DFT results

formula, space group, case, method, result, measured
Cd6S3Se2Te, R3m, -, r²SCAN, "density 5.188 g cm⁻³; average nearest-neighbor distance 2.599 Å; lattice parameter a 4.302 Å; cell parameter along the c axis 63.28 Å; ⟨dNN⟩ (Cd site, 4-fold coordination) 2.639 Å", -
PbHgSeTe, "R3m, #160", -, r²SCAN, "density 6.836 g cm⁻³; average nearest-neighbor distance 2.844 Å; lattice parameter a 4.430 Å; cell parameter along the c axis 26.35 Å; ⟨dNN⟩ (Pb site, 4-fold coordination) 3.130 Å", -
AgAcSeO6, "P312, #149", -, r²SCAN, "density 6.673 g cm⁻³; average nearest-neighbor distance 1.923 Å; lattice parameter a 5.315 Å; cell parameter along the c axis 5.185 Å; ⟨dNN⟩ (Se site, 6-fold coordination) 1.801 Å", -
Zn2Ga2S5, P63/mmc, -, r²SCAN+rVV10, "density 4.121 g cm⁻³; average nearest-neighbor distance 2.322 Å; lattice parameter a 3.647 Å; cell parameter along the c axis 30.12 Å; ⟨dNN⟩ (Zn site, 7-fold coordination) 2.577 Å", -
Ca4ZnTe5, R-3m, -, r²SCAN, "density 4.662 g cm⁻³; average nearest-neighbor distance 3.110 Å; lattice parameter a 4.420 Å; cell parameter along the c axis 54.55 Å; ⟨dNN⟩ (Te site, 6-fold coordination) 3.136 Å", -
Li4H16PN3C4O12, P1, -, HSE06+D3, "density 1.681 g cm⁻³; average nearest-neighbor distance 1.239 Å; lattice parameter a 4.343 Å; lattice parameter b 8.785 Å; cell parameter along the c axis 9.299 Å; ⟨dNN⟩ (N site, 4-fold coordination) 1.400 Å", -
Yb4P2O, "I4/mmm, #139", -, HSE06, "density 8.815 g cm⁻³; average nearest-neighbor distance 2.492 Å; lattice parameter a 4.422 Å; cell parameter along the c axis 14.84 Å; ⟨dNN⟩ (P site, 9-fold coordination) 3.057 Å", -
Co4Pd5PtNi2, P1, P1 order with 35% unlike pairs, r²SCAN, density 11.34 g cm⁻³; average nearest-neighbor distance 2.523 Å; lattice parameter a 5.343 Å; lattice parameter b 5.348 Å; cell parameter along the c axis 6.873 Å, -
BiLi3Se4, "I-42m, #121", -, r²SCAN, "density 4.373 g cm⁻³; average nearest-neighbor distance 2.541 Å; lattice parameter a 5.996 Å; cell parameter along the c axis 11.53 Å; ⟨dNN⟩ (Li site, 4-fold coordination) 2.549 Å", -
Si3C4, "C2/m, #12", -, r²SCAN, density 3.147 g cm⁻³; average nearest-neighbor distance 1.713 Å; lattice parameter a 13.22 Å; lattice parameter b 3.015 Å; cell parameter along the c axis 7.598 Å; interaxial angle β in the conventional cell 112.8 deg, -
Cu4CoNb, "F-43m, #216", -, PBEsol, "density 9.273 g cm⁻³; average nearest-neighbor distance 2.470 Å; lattice parameter a 6.625 Å; ⟨dNN⟩ (Nb site, 16-fold coordination) 2.778 Å", -
InHf3C, "Cmcm, #63", -, r²SCAN, "density 12.05 g cm⁻³; average nearest-neighbor distance 2.420 Å; lattice parameter a 3.376 Å; lattice parameter b 11.81 Å; cell parameter along the c axis 9.161 Å; ⟨dNN⟩ (In site, 8-fold coordination) 3.007 Å", -
InSeBr, "P6_3mc, #186", -, HSE06+D3, "density 5.234 g cm⁻³; average nearest-neighbor distance 2.721 Å; lattice parameter a 3.950 Å; cell parameter along the c axis 12.86 Å; ⟨dNN⟩ (In site, 6-fold coordination) 2.768 Å", "InSeBr (CdCl2 type, R-3m): density 5.11 g/cm³ (experimental density, not X-ray)"
Ir6WTa, "P-6m2, #187", -, r²SCAN, "density 21.44 g cm⁻³; average nearest-neighbor distance 2.724 Å; lattice parameter a 5.537 Å; cell parameter along the c axis 4.428 Å; ⟨dNN⟩ (W site, 12-fold coordination) 2.749 Å", -
C4H10N4Se2, "P-1, #2", at a pressure of 4 GPa, HSE06+D3, density 2.557 g cm⁻³; average nearest-neighbor distance 1.149 Å; average first-shell bond length around the Se site 1.841 Å, -
Ca2Cu2Zn, Immm, -, r²SCAN, "density 4.380 g cm⁻³; average nearest-neighbor distance 2.731 Å; lattice parameter a 4.251 Å; lattice parameter b 5.366 Å; cell parameter along the c axis 9.062 Å; ⟨dNN⟩ (Cu site, 4-fold coordination) 2.595 Å", -
Au5W, "Cmmm, #65", -, r²SCAN, "density 18.79 g cm⁻³; average nearest-neighbor distance 2.783 Å; lattice parameter a 4.336 Å; lattice parameter b 11.96 Å; cell parameter along the c axis 3.984 Å; ⟨dNN⟩ (Au site, 12-fold coordination) 2.907 Å", -
Pt4Cu3AgSb8, P-3m1, -, r²SCAN, "density 10.19 g cm⁻³; average nearest-neighbor distance 2.708 Å; lattice parameter a 8.479 Å; cell parameter along the c axis 5.374 Å; ⟨dNN⟩ (Sb site, 6-fold coordination) 2.794 Å", -
ordered In0.2Ga0.8Sb, "Imm2, #44", -, r²SCAN, "density 5.543 g cm⁻³; average nearest-neighbor distance 2.671 Å; lattice parameter a 4.396 Å; lattice parameter b 21.99 Å; cell parameter along the c axis 6.214 Å; ⟨dNN⟩ (Ga site, 4-fold coordination) 2.665 Å", -
HfWO4, "P2_13, #198", -, r²SCAN, "density 11.60 g cm⁻³; average nearest-neighbor distance 2.054 Å; lattice parameter a 6.249 Å; ⟨dNN⟩ (Hf site, 3-fold coordination) 2.216 Å", -
PdCaP, "P6_3/mmc, #194", -, PBEsol, "density 5.049 g cm⁻³; average nearest-neighbor distance 2.592 Å; lattice parameter a 4.034 Å; cell parameter along the c axis 8.282 Å; ⟨dNN⟩ (Ca site, 12-fold coordination) 3.116 Å", -
ZrS, "P6_3/mmc, #194", -, PBEsol, density 5.978 g cm⁻³; average nearest-neighbor distance 2.614 Å; lattice parameter a 3.356 Å; cell parameter along the c axis 7.021 Å; closest interatomic contact involving zirconium 2.614 Å, -
PdRuHf2As2, "I-42d, #122", -, HSE06, "density 10.74 g cm⁻³; average nearest-neighbor distance 2.599 Å; lattice parameter a 6.057 Å; cell parameter along the c axis 12.04 Å; ⟨dNN⟩ (As site, 10-fold coordination) 2.860 Å", -
TiTa2SiC4, "P3m1, #156", ordered P3m1 structure with 30% unlike-atom pairs, r²SCAN, density 7.823 g cm⁻³; average nearest-neighbor distance 1.997 Å; lattice parameter a 3.285 Å; cell parameter along the c axis 22.07 Å, -
TiSi2O6, "C2, #5", -, PBEsol, density 2.502 g cm⁻³; average nearest-neighbor distance 1.647 Å; lattice parameter a 9.405 Å; lattice parameter b 4.965 Å; cell parameter along the c axis 5.688 Å; interaxial angle β in the conventional cell 91.39 deg, -
Sc2InGa2N5, P-1, P-1 order with 56% unlike pairs, PBEsol, density 6.359 g cm⁻³; average nearest-neighbor distance 2.136 Å; lattice parameter a 5.382 Å; lattice parameter b 5.439 Å; cell parameter along the c axis 8.189 Å, -
PdWTe3Se, "P3m1, #156", -, PBEsol, "density 8.829 g cm⁻³; average nearest-neighbor distance 2.649 Å; lattice parameter a 3.689 Å; cell parameter along the c axis 12.00 Å; ⟨dNN⟩ (W site, 6-fold coordination) 2.747 Å", -
CGeSi3, "C2/m, #12", -, r²SCAN, density 3.426 g cm⁻³; average nearest-neighbor distance 2.059 Å; lattice parameter a 11.81 Å; lattice parameter b 3.544 Å; cell parameter along the c axis 8.935 Å; interaxial angle β in the conventional cell 118.8 deg, -
Ba2ZnAsBi, "Cmc2_1, #36", -, r²SCAN, "density 5.942 g cm⁻³; average nearest-neighbor distance 2.879 Å; lattice parameter a 4.506 Å; lattice parameter b 18.34 Å; cell parameter along the c axis 8.441 Å; ⟨dNN⟩ (Zn site, 2-fold coordination) 2.546 Å", -
BSe, "Fmm2, #42", -, r²SCAN+rVV10, density 4.518 g cm⁻³; average nearest-neighbor distance 1.900 Å; lattice parameter a 3.241 Å; lattice parameter b 14.53 Å; cell parameter along the c axis 5.605 Å; closest interatomic contact involving boron 1.710 Å, -
ordered Cd0.5Hg0.25Zn0.25S, "Cm, #8", -, r²SCAN, density 5.350 g cm⁻³; average nearest-neighbor distance 2.431 Å; lattice parameter a 13.34 Å; lattice parameter b 8.158 Å; cell parameter along the c axis 9.698 Å; interaxial angle β in the conventional cell 133.3 deg, -
SnCo3Y3, "Cmcm, #63", -, r²SCAN, "density 6.559 g cm⁻³; average nearest-neighbor distance 2.594 Å; lattice parameter a 4.242 Å; lattice parameter b 10.17 Å; cell parameter along the c axis 13.20 Å; ⟨dNN⟩ (Sn site, 4-fold coordination) 2.693 Å", -